Calculated properties

* C8H8N2O4S2 in P21/c: r2SCAN+rVV10 shifted to the HSE06 gap refractive index at long wavelengths 1.78, electronic permittivity 3.18, refractive index at 589 nm 1.83, birefringence at long wavelengths 0.453, birefringence at 589 nm 0.522, Abbe number 23
* Ba6P2NF3 in C2/m, monoclinic: r2SCAN+rVV10 shifted to the HSE06 gap refractive index at long wavelengths 2.35, electronic permittivity 5.51, refractive index at 589 nm 2.79, birefringence at long wavelengths 0.093, birefringence at 589 nm 0.146, onset of direct absorption at 1 per μm 1.92 eV
* SrCaZrTiO6 in F-43m, cubic: r2SCAN shifted to the HSE06 gap refractive index at long wavelengths 2.08, electronic permittivity 4.33, refractive index at 589 nm 2.14, Abbe number 27, onset of direct absorption at 1 per μm 4.43 eV, calculated onset above band gap 0.42 eV
* Bi2SnF8 in C2/m: r2SCAN shifted to the HSE06 gap + spin-orbit coupling refractive index at long wavelengths 1.89, electronic permittivity 3.58, refractive index at 589 nm 1.94, birefringence at long wavelengths 0.033, birefringence at 589 nm 0.034, Abbe number 28